Relaxed structures from a DFT study of PF3 adsorbed on Ru/Si-terminated CsCl-type RuSi(110) precovered with 14.4 Si per nm²

They can include metastable forms and reference structures, such as a clean host or a free molecule. Learned potentials proposed many of the starting structures, and made any amorphous part.

A slab (F3PRu32Si46), relaxed in rev-vdW-DF2 with the first 32 atoms held:
82
Lattice="10.1525 0 0 -3.3842 9.5719 0 0 0 27.5" pbc="T T F"
Ru 0.846 1.196 6
Si 3.384 1.196 6
Ru 5.922 1.196 6
Si 8.46 1.196 6
Si 0 3.59 6
Ru 2.538 3.59 6
Si 5.076 3.59 6
Ru 7.614 3.59 6
Ru -0.846 5.982 6
Si 1.692 5.982 6
Ru 4.23 5.982 6
Si 6.768 5.982 6
Si -1.692 8.375 6
Ru 0.846 8.375 6
Si 3.384 8.375 6
Ru 5.922 8.375 6
Si 0 0 8.072
Ru 2.538 0 8.072
Si 5.076 0 8.072
Ru 7.614 0 8.072
Ru -0.846 2.393 8.072
Si 1.692 2.393 8.072
Ru 4.23 2.393 8.072
Si 6.768 2.393 8.072
Si -1.692 4.786 8.072
Ru 0.846 4.786 8.072
Si 3.384 4.786 8.072
Ru 5.922 4.786 8.072
Ru -2.538 7.179 8.072
Si 0 7.179 8.072
Ru 2.538 7.179 8.072
Si 5.076 7.179 8.072
Ru 0.866 1.214 10.117
Si 3.392 1.201 10.124
Si -0.03 3.537 10.143
Ru 7.596 3.59 10.126
Ru -0.852 5.972 10.127
Ru 4.232 5.992 10.148
Si 6.79 6.021 10.135
Si -1.669 8.413 10.139
Ru 0.849 8.379 10.115
Ru 5.918 8.388 10.118
Si 8.42 1.139 10.154
Ru 5.87 1.233 10.207
Ru 2.624 3.567 10.195
Si 5.1 3.625 10.175
Si 1.663 5.932 10.168
Si 3.345 8.319 10.18
Si 6.764 2.412 12.139
Si 0.024 0.015 12.168
Ru 2.623 0.101 12.17
Ru 9.184 2.235 12.155
Si 1.727 2.348 12.199
Ru 0.762 4.582 12.16
Si -1.659 4.762 12.164
Si 3.408 4.861 12.216
Ru 6.015 4.955 12.224
Ru 2.353 7.046 12.212
Si -0.057 7.216 12.16
Si 5.081 7.175 12.218
Ru -2.485 7.313 12.185
Ru 4.121 9.39 12.212
Si 1.684 9.552 12.242
Ru 4.318 2.608 12.601
Si 7.366 5.766 14.25
Si -0.073 1.279 14.395
Si 7.886 2.094 14.367
Si 6.011 3.607 14.352
Si -0.459 5.134 14.363
Si 6.539 0.181 14.484
Si 0.999 3.355 14.459
Si 3.118 6.235 14.459
Si 0.913 7.047 14.473
Si 4.698 8.013 14.547
Si -2.894 8.328 14.456
Si -0.516 8.991 14.536
Si 3.295 3.807 14.634
Si 4.379 1.239 14.71
P 4.668 2.993 16.33
F 4.894 4.417 17.09
F 5.905 2.305 17.151
F 3.559 2.485 17.406

A slab (F3PRu32Si46), relaxed in rev-vdW-DF2 with the first 32 atoms held:
82
Lattice="10.1525 0 0 -3.3842 9.5719 0 0 0 27.5" pbc="T T F"
Ru 0.846 1.196 6
Si 3.384 1.196 6
Ru 5.922 1.196 6
Si 8.46 1.196 6
Si 0 3.59 6
Ru 2.538 3.59 6
Si 5.076 3.59 6
Ru 7.614 3.59 6
Ru -0.846 5.982 6
Si 1.692 5.982 6
Ru 4.23 5.982 6
Si 6.768 5.982 6
Si -1.692 8.375 6
Ru 0.846 8.375 6
Si 3.384 8.375 6
Ru 5.922 8.375 6
Si 0 0 8.072
Ru 2.538 0 8.072
Si 5.076 0 8.072
Ru 7.614 0 8.072
Ru -0.846 2.393 8.072
Si 1.692 2.393 8.072
Ru 4.23 2.393 8.072
Si 6.768 2.393 8.072
Si -1.692 4.786 8.072
Ru 0.846 4.786 8.072
Si 3.384 4.786 8.072
Ru 5.922 4.786 8.072
Ru -2.538 7.179 8.072
Si 0 7.179 8.072
Ru 2.538 7.179 8.072
Si 5.076 7.179 8.072
Si 3.413 1.228 10.138
Ru 2.537 3.59 10.143
Si 5.086 3.613 10.133
Ru 7.607 3.584 10.124
Si 6.795 6.015 10.131
Si -1.681 8.401 10.131
Ru 0.837 8.371 10.125
Ru 5.919 8.378 10.137
Si 8.437 1.15 10.168
Ru 0.847 1.192 10.153
Ru 5.912 1.189 10.154
Si -0.022 3.545 10.166
Si 1.668 5.936 10.17
Ru -0.854 5.974 10.153
Ru 4.229 5.978 10.15
Si 3.361 8.329 10.164
Si 6.732 2.428 12.13
Si -0.043 7.221 12.134
Si 0.026 0.017 12.226
Ru 2.617 0.113 12.21
Ru 9.145 2.255 12.217
Si 1.716 2.363 12.168
Ru 4.3 2.524 12.236
Ru 0.761 4.607 12.232
Si -1.668 4.741 12.17
Si 3.416 4.805 12.238
Ru 6 4.906 12.201
Ru 2.375 7.044 12.215
Si 5.092 7.15 12.17
Ru -2.479 7.307 12.221
Ru 4.143 9.392 12.225
Si 1.714 9.527 12.175
Si 4.001 0.919 14.298
Si 7.37 5.711 14.265
Si 7.705 2.006 14.394
Si 1.109 3.159 14.435
Si 6.004 3.736 14.396
Si 0.923 6.76 14.385
Si 4.49 7.945 14.446
Si -0.743 8.528 14.428
Si 6.313 0.12 14.458
Si -0.213 1.206 14.461
Si 3.625 3.365 14.535
Si -0.479 4.883 14.464
Si 3.167 5.99 14.465
Si 7.015 8.178 14.51
F 7.103 4.055 17.711
F 6.102 6.238 17.746
P 7.557 5.584 17.795
F 7.747 5.647 19.378

A slab (F3PRu32Si46), relaxed in rev-vdW-DF2 with the first 32 atoms held:
82
Lattice="10.1525 0 0 -3.3842 9.5719 0 0 0 27.5" pbc="T T F"
Ru 0.846 1.196 6
Si 3.384 1.196 6
Ru 5.922 1.196 6
Si 8.46 1.196 6
Si 0 3.59 6
Ru 2.538 3.59 6
Si 5.076 3.59 6
Ru 7.614 3.59 6
Ru -0.846 5.982 6
Si 1.692 5.982 6
Ru 4.23 5.982 6
Si 6.768 5.982 6
Si -1.692 8.375 6
Ru 0.846 8.375 6
Si 3.384 8.375 6
Ru 5.922 8.375 6
Si 0 0 8.072
Ru 2.538 0 8.072
Si 5.076 0 8.072
Ru 7.614 0 8.072
Ru -0.846 2.393 8.072
Si 1.692 2.393 8.072
Ru 4.23 2.393 8.072
Si 6.768 2.393 8.072
Si -1.692 4.786 8.072
Ru 0.846 4.786 8.072
Si 3.384 4.786 8.072
Ru 5.922 4.786 8.072
Ru -2.538 7.179 8.072
Si 0 7.179 8.072
Ru 2.538 7.179 8.072
Si 5.076 7.179 8.072
Si 3.411 1.228 10.131
Ru 2.535 3.592 10.142
Si 5.085 3.613 10.133
Ru 7.605 3.585 10.124
Si 6.795 6.013 10.134
Si -1.683 8.398 10.132
Ru 0.839 8.37 10.123
Ru 5.92 8.377 10.144
Ru 0.846 1.192 10.15
Ru 5.913 1.188 10.153
Si 8.438 1.151 10.169
Si -0.023 3.545 10.166
Si 1.67 5.937 10.169
Ru -0.855 5.973 10.153
Ru 4.231 5.978 10.153
Si 3.362 8.331 10.167
Si 6.728 2.432 12.126
Si -0.037 7.214 12.125
Si 0.033 0.017 12.236
Ru 2.614 0.114 12.2
Ru 9.144 2.26 12.214
Si 1.713 2.364 12.167
Ru 4.293 2.516 12.23
Ru 0.758 4.61 12.232
Si -1.672 4.742 12.175
Si 3.414 4.801 12.236
Ru 5.998 4.901 12.208
Ru 2.376 7.044 12.217
Si 5.099 7.151 12.169
Ru -2.471 7.303 12.232
Ru 4.142 9.398 12.233
Si 1.713 9.527 12.172
Si 3.973 0.897 14.28
Si 7.361 5.682 14.293
Si 7.687 1.959 14.377
Si 1.088 3.141 14.433
Si 5.997 3.705 14.4
Si 0.925 6.758 14.383
Si 4.474 7.927 14.434
Si -0.777 8.489 14.385
Si 6.282 0.086 14.467
Si -0.225 1.183 14.462
Si 3.612 3.341 14.529
Si -0.478 4.883 14.464
Si 3.162 5.968 14.467
Si 6.992 8.123 14.53
P 1.931 0.85 17.693
F -2.599 9.333 17.915
F -0.205 9.457 17.932
F 1.888 1.494 19.149

A slab (F3PRu32Si46), relaxed in rev-vdW-DF2 with the first 32 atoms held:
82
Lattice="10.1525 0 0 -3.3842 9.5719 0 0 0 27.5" pbc="T T F"
Ru 0.846 1.196 6
Si 3.384 1.196 6
Ru 5.922 1.196 6
Si 8.46 1.196 6
Si 0 3.59 6
Ru 2.538 3.59 6
Si 5.076 3.59 6
Ru 7.614 3.59 6
Ru -0.846 5.982 6
Si 1.692 5.982 6
Ru 4.23 5.982 6
Si 6.768 5.982 6
Si -1.692 8.375 6
Ru 0.846 8.375 6
Si 3.384 8.375 6
Ru 5.922 8.375 6
Si 0 0 8.072
Ru 2.538 0 8.072
Si 5.076 0 8.072
Ru 7.614 0 8.072
Ru -0.846 2.393 8.072
Si 1.692 2.393 8.072
Ru 4.23 2.393 8.072
Si 6.768 2.393 8.072
Si -1.692 4.786 8.072
Ru 0.846 4.786 8.072
Si 3.384 4.786 8.072
Ru 5.922 4.786 8.072
Ru -2.538 7.179 8.072
Si 0 7.179 8.072
Ru 2.538 7.179 8.072
Si 5.076 7.179 8.072
Si 3.412 1.227 10.137
Ru 2.538 3.59 10.146
Si 5.085 3.612 10.133
Ru 7.607 3.583 10.124
Ru 4.229 5.978 10.15
Si 6.795 6.015 10.128
Si -1.682 8.4 10.131
Ru 0.837 8.372 10.124
Ru 5.918 8.379 10.139
Ru 0.848 1.192 10.153
Ru 5.912 1.189 10.155
Si 8.438 1.151 10.168
Si -0.022 3.546 10.167
Si 1.669 5.936 10.169
Ru -0.854 5.974 10.152
Si 3.361 8.33 10.165
Si 6.735 2.426 12.125
Si -0.044 7.222 12.13
Si 0.029 0.016 12.228
Ru 2.616 0.113 12.21
Ru 9.146 2.256 12.217
Si 1.717 2.364 12.168
Ru 4.301 2.524 12.242
Ru 0.759 4.61 12.235
Si -1.669 4.743 12.171
Si 3.417 4.805 12.24
Ru 6 4.906 12.198
Ru 2.374 7.045 12.213
Si 5.092 7.15 12.169
Ru -2.479 7.302 12.221
Ru 4.142 9.395 12.23
Si 1.712 9.526 12.176
Si 3.987 0.904 14.299
Si 7.355 5.694 14.267
Si 7.702 1.985 14.386
Si 1.094 3.148 14.432
Si 5.987 3.704 14.373
Si 0.915 6.743 14.378
Si 4.48 7.933 14.441
Si -0.754 8.507 14.42
Si 6.301 0.107 14.462
Si -0.216 1.189 14.464
Si 3.608 3.344 14.541
Si -0.492 4.871 14.469
Si 3.159 5.978 14.466
Si 7.009 8.157 14.511
P 5.965 5.776 17.645
F 7.029 4.595 17.788
F 6.972 6.992 17.884
F 5.387 5.702 19.13

A slab (F3PRu32Si46), relaxed in rev-vdW-DF2 with the first 32 atoms held:
82
Lattice="10.1525 0 0 -3.3842 9.5719 0 0 0 27.5" pbc="T T F"
Ru 0.846 1.196 6
Si 3.384 1.196 6
Ru 5.922 1.196 6
Si 8.46 1.196 6
Si 0 3.59 6
Ru 2.538 3.59 6
Si 5.076 3.59 6
Ru 7.614 3.59 6
Ru -0.846 5.982 6
Si 1.692 5.982 6
Ru 4.23 5.982 6
Si 6.768 5.982 6
Si -1.692 8.375 6
Ru 0.846 8.375 6
Si 3.384 8.375 6
Ru 5.922 8.375 6
Si 0 0 8.072
Ru 2.538 0 8.072
Si 5.076 0 8.072
Ru 7.614 0 8.072
Ru -0.846 2.393 8.072
Si 1.692 2.393 8.072
Ru 4.23 2.393 8.072
Si 6.768 2.393 8.072
Si -1.692 4.786 8.072
Ru 0.846 4.786 8.072
Si 3.384 4.786 8.072
Ru 5.922 4.786 8.072
Ru -2.538 7.179 8.072
Si 0 7.179 8.072
Ru 2.538 7.179 8.072
Si 5.076 7.179 8.072
Ru 0.841 1.191 10.145
Ru 2.546 3.583 10.129
Si 5.054 3.565 10.117
Ru 7.622 3.586 10.115
Ru 4.234 5.973 10.135
Si 6.754 5.952 10.15
Ru 0.834 8.383 10.126
Ru 5.931 8.358 10.14
Si 3.352 1.163 10.161
Ru 5.907 1.214 10.168
Si 8.493 1.229 10.159
Si 0.024 3.638 10.153
Ru -0.854 5.995 10.161
Si 1.728 6.026 10.166
Si -1.715 8.34 10.182
Si 3.415 8.42 10.164
Si 1.644 2.446 12.132
Si 5.018 0.022 12.16
Ru 7.767 0.124 12.214
Si 6.815 2.369 12.171
Ru -0.763 2.566 12.209
Ru 5.847 4.643 12.175
Si 3.408 4.781 12.239
Si 8.418 4.789 12.177
Ru 0.975 4.925 12.201
Si 5.051 7.14 12.198
Si 0.012 7.174 12.218
Ru 2.619 7.349 12.176
Ru -0.904 9.476 12.234
Si -3.349 9.565 12.183
Ru 4.085 2.312 12.286
Ru 7.494 7.057 12.28
Si 2.75 1.769 14.305
Si 5.346 2.953 14.288
Si 0.308 1.922 14.399
Si 3.725 6.888 14.422
Si 2.3 8.722 14.405
Si 9.055 0.034 14.488
Si 6.955 1.105 14.459
Si -1.18 3.777 14.466
Si 6.771 4.824 14.468
Si 0.201 5.663 14.467
Si 6.252 7.188 14.541
Si -1.435 7.393 14.483
Si 2.413 4.958 14.563
Si -0.01 9.16 14.627
P 3.5 3.186 16.085
F 4.183 4.431 16.874
F 4.263 2.077 17.006
F 2.176 3.159 17.023
